Calculated properties

crystal, space group, case, theory, result
PdCo6, "C2/m, monoclinic", "(100) biaxial strain, ε = -3%", PET-OMat-S (machine-learned potential), E(ε) − E(0) 17.29 meV atom⁻¹; mean biaxial stress (tension positive) -8.515 GPa
GeSiO4, P21, +1.5% uniaxial strain along [100], DFT (r2SCAN), "E(ε) − E(0) 0.220 meV atom⁻¹; uniaxial stress (+ tensile, − compressive) 0.694 GPa"
zinc blende GaSb, "F-43m, cubic", "under uniaxial strain of +3% in the [110] direction, other dimensions fixed", DFT (LDA), "E(ε) − E(0) 6.690 meV atom⁻¹; uniaxial stress (+ tensile, − compressive) 2.845 GPa"
TiOF, R-3m, +0.5% biaxial strain in the (0001) plane, PET-OMat-S (machine-learned potential), E(ε) − E(0) 0.123 meV atom⁻¹; mean biaxial stress (tension positive) 0.507 GPa
Sr3ZrTi2O9, P-3m1, "+1.5% biaxial strain in the (11-20) plane, other dimensions held", PET-OMAD-S (machine-learned potential), E(ε) − E(0) 6.611 meV atom⁻¹; mean biaxial stress (tension positive) 5.448 GPa
PbMgS2, "Pmmn, orthorhombic", uniaxial [100] strain of +1%, DFT-PBEsol, "E(ε) − E(0) 0.565 meV atom⁻¹; uniaxial stress (+ tensile, − compressive) 0.874 GPa"
AlGa6N3As4, "R3m, rhombohedral", "(0001) biaxial strain, ε = -1%", SevenNet-l3i5+D3(BJ) (machine-learned potential), E(ε) − E(0) 1.498 meV atom⁻¹; mean biaxial stress (tension positive) -1.381 GPa
In9ScLa2, "P-3m1, trigonal", "(0001) biaxial strain, ε = +1%", SevenNet-l3i5 (machine-learned potential), E(ε) − E(0) 1.022 meV atom⁻¹; mean biaxial stress (tension positive) 0.621 GPa
Ta2O5, "Cmmm, orthorhombic", uniaxial [010] strain of +2%, DFT-PBE, "E(ε) − E(0) 4.147 meV atom⁻¹; uniaxial stress (+ tensile, − compressive) 4.789 GPa"
BaNCTeCl, P21/m, -1.2% biaxial strain in the (100) plane, PET-OMat-S (machine-learned potential), E(ε) − E(0) 0.625 meV atom⁻¹; mean biaxial stress (tension positive) -0.298 GPa
alpha-cristobalite SiO2, P41212, +1.5% shear strain between [110] and [001], MACE-MPA-0+D3(BJ) (machine-learned potential), E(ε) − E(0) 0.678 meV atom⁻¹; τ_shear 1.034 GPa
zinc blende CdTe, -, uniaxial [111] strain of -1%, WC, "E(ε) − E(0) 0.566 meV atom⁻¹; uniaxial stress (+ tensile, − compressive) -0.494 GPa"
Ga8P3As3Sb2, Pm, +1.8% shear strain between [001] and [010], GFN1-xTB (tight binding), E(ε) − E(0) 0.554 meV atom⁻¹; τ_shear 0.403 GPa
ordered PbSnTe0.5S0.5Se, "P4/mmm, tetragonal", "(100) biaxial strain, ε = +1.5%", PET-OMat-S (machine-learned potential), E(ε) − E(0) 2.999 meV atom⁻¹; mean biaxial stress (tension positive) 1.005 GPa
CuLiBr2, "P-4m2, tetragonal", "+1.5% (001) biaxial strain, out-of-plane dimension fixed", r²SCAN+D3(BJ), E(ε) − E(0) 1.294 meV atom⁻¹; mean biaxial stress (tension positive) 0.724 GPa
ordered InAs0.5Sb0.5, "R3m, rhombohedral", uniaxial [1-100] strain of -1%, DFT-PBEsol, "E(ε) − E(0) 0.467 meV atom⁻¹; uniaxial stress (+ tensile, − compressive) -0.512 GPa"
ordered GaP0.4As0.4Sb0.2, "R3m, rhombohedral", "+3% (0001) biaxial strain, out-of-plane dimension fixed", GFN1-xTB (tight binding), E(ε) − E(0) 18.25 meV atom⁻¹; mean biaxial stress (tension positive) 3.720 GPa
ordered Sn0.5Ge0.5O2, "Cmmm, orthorhombic", shear strain of +1.5% between the [100] and [001] directions, rigid-ion Morse (force field), E(ε) − E(0) 1.585 meV atom⁻¹; τ_shear 3.183 GPa
Sn2Fe3La, "P6/mmm, hexagonal", "(0001) biaxial strain, ε = -0.8%", MACE-MPA-0 (machine-learned potential), E(ε) − E(0) 1.593 meV atom⁻¹; mean biaxial stress (tension positive) -1.703 GPa
alpha-Ga2O3, -, shear strain of +4.5% between the [0001] and [1-100] directions, PET-MAD-S 1.6 (machine-learned potential), E(ε) − E(0) 5.047 meV atom⁻¹; τ_shear 3.703 GPa
Co6TaTi, "P4/mmm, tetragonal", uniaxial [100] strain of +1.2%, SevenNet-l3i5 (machine-learned potential), "E(ε) − E(0) 0.574 meV atom⁻¹; uniaxial stress (+ tensile, − compressive) 1.336 GPa"
gamma′-Fe4C, -, uniaxial [111] strain of +3%, SevenNet-l3i5 (machine-learned potential), "E(ε) − E(0) 4.327 meV atom⁻¹; uniaxial stress (+ tensile, − compressive) 4.512 GPa"
zinc blende GaAs, -, "(110) biaxial strain, ε = +1%", GFN1-xTB (tight binding), E(ε) − E(0) 1.637 meV atom⁻¹; mean biaxial stress (tension positive) 1.083 GPa
GaIn2ScO6, "R3, rhombohedral", uniaxial [11-20] strain of -2.4%, DFT (LDA), "E(ε) − E(0) 4.445 meV atom⁻¹; uniaxial stress (+ tensile, − compressive) -4.925 GPa"